First-principles data

With DFT (r2SCAN), we obtain for NaO2 [Pnma] a magnetization M of 0.00 μB/atom.

With r2SCAN+U, we obtain for orthorhombic PtTiCl6 [Fdd2] a magnetization M of 0.00 μB/atom.

With DFT (r2SCAN), we obtain for monoclinic AgBi2O6 [C2/m] a magnetization M of 0.00 μB/atom.

With DFT (r2SCAN), we obtain for Y2AlVO6 [P21/c] a magnetization M of 0.00 μB/atom.

Calculations on tetragonal Ca10FeMo9O40 [I-4] with r2SCAN+U (remark: the magnetic order is undecided) yield a magnetization M of 0.03 μB/atom.

Calculations on tetragonal Nb5WBi2 [P4mm] with DFT (r2SCAN) yield a magnetization M of 0.00 μB/atom.

Calculations on orthorhombic GeSBrCl [Pna2_1] with DFT (r2SCAN) yield a magnetization M of 0.00 μB/atom.

With r2SCAN+rVV10, we obtain for monoclinic ZnCrP2S6 [P2_1] a magnetization M of 0.00 μB/atom.

With HSEsol, we obtain for ilmenite-type CaSnO3 a magnetization M of 0.00 μB/atom.

With r2SCAN+rVV10, we obtain for FeTaW6Se16 [Amm2] (remark: the magnetic order is undecided) a magnetization M of 0.04 μB/atom.

With DFT (r2SCAN), we obtain for monoclinic Lu2Sc4MoN8 [Cm] a magnetization M of 0.00 μB/atom.

Calculations on Rb4Ir4Pt4Ge3SiAs4 [P4mm] with DFT (r2SCAN) yield a magnetization M of 0.00 μB/atom.

Calculations on B2 NiSi with DFT (r2SCAN) yield a magnetization M of 0.00 μB/atom.

Calculations on tetragonal Si2H2S3 [P-42_1c] with HSE06+D3 yield a magnetization M of 0.00 μB/atom.

With DFT (r2SCAN), we obtain for rhombohedral Hg4Zr11N10 [R-3m] a magnetization M of 0.00 μB/atom.

Calculations on KSc3Hf2N6 [P-3m1] with DFT (r2SCAN) yield a magnetization M of 0.00 μB/atom.